First-principles data

gaseous Rh(allyl)(CO)⁺, cation of: (allyl)(carbonyl)rhodium; ωB97M-V//ωB97X-D3(BJ); multiplicity of the most stable spin state 2